Simulation summary

r²SCAN run on low-density non-crystalline InGaZnO4 (mass density 5.24 g/cm³), O atom (neighbours Ga at 1.91 Å (which has 4 O), Zn at 1.92 Å (4 O), Ga at 1.94 Å (4 O), Zn at 2.43 Å (4 O); 2.71 Å from the defect) at an O vacancy (charge +2; the missing O was bonded to 2 In and 2 Zn; nearest metals In at 2.0 Å, Zn at 2.2 Å, Zn at 2.3 Å, Ga at 3.4 Å and Ga at 3.8 Å) (remark: not checked against measurements; a learned potential made the glass; includes a lasting rearrangement of the glass; without the cell's charged background, about 0.2 eV higher per unit of positive charge; with the core hole its sign may differ) finished: initial-state O 1s core-level shift (CLS) from the mean O binding energy in the defect-free film = 0.82 eV, ΔE_B(O 1s, initial state) with respect to the same site in the defect-free cell = 0.70 eV